First-principles data

formula & symmetry & system & theory & remark & defect formation energy [eV] \\
\hline
LiF2H & P63/mmc & neutral H interstitial, 32-atom cell, from the pure elements & r²SCAN+rVV10 & doubtful: it includes the strain energy of another functional's geometry & 3.02 \\
tetragonal MgMn2Rh3 & P4/mmm & Rh_Mn^0 defect, 24-site supercell, all Δμ = 0 relative to the elemental phases & MACE-MPA-0 (machine-learned potential) & - & 1.24 \\
rhombohedral yttrium orthoscandate & R-3 & F_i^0 defect, 40-site supercell, all Δμ = 0 relative to the elemental phases & DFT-HSE06 & doubtful: it includes the strain energy of another functional's geometry & -0.54 \\
Ir4InSe8 & I-4m2 & neutral In-on-Se antisite (3-fold site), 26-atom cell, from the pure elements & DFT-PBEsol & - & 1.00 \\
hexagonal Ca2Cu3Ge & P63/mmc & Va_Ca^0 defect, 36-site supercell, all Δμ = 0 relative to the elemental phases & DFT-r2SCAN & - & 1.03 \\
trigonal CaMgCu & P31m & Ca_i^0 defect, 27-site supercell, all Δμ = 0 relative to the elemental phases & DFT-r2SCAN & doubtful: a label or description may not fit the structure that was computed & 2.32 \\
Fe4Rh4Ni5 & P-1 & neutral Rh vacancy, 26-atom cell, from the pure elements & BLYP & doubtful: it includes the strain energy of another functional's geometry & 0.46 \\
WMoSeTe3 & - & Va_Te^0 defect (site 1 of 3) in a sheet, 36-site supercell, all Δμ = 0 relative to the elemental phases & rMS-RPBEl & doubtful: it includes the strain energy of another functional's geometry & 2.59 \\
tetragonal InGaPAs & P-4m2 & P_As^0 defect, 32-site supercell, all Δμ = 0 relative to the elemental phases & r²SCAN+D3(BJ)-ATM & - & -0.06 \\
Ti8C4O3 & C2/m & neutral Ti vacancy (next to 2 C and 3 O), 30-atom cell, from the pure elements & DFT-PBEsol & - & 3.10 \\
rhombohedral CdIn2SnO6 & R3 & Va_O^0 defect (site 1 of 2), 30-site supercell, all Δμ = 0 relative to the elemental phases & MACE-MPA-0 (machine-learned potential) & - & 3.86 \\
LiHSe & Cc & neutral Se interstitial, 72-atom cell, from the pure elements & MACE-MPA-0 (machine-learned potential) & - & 0.69 \\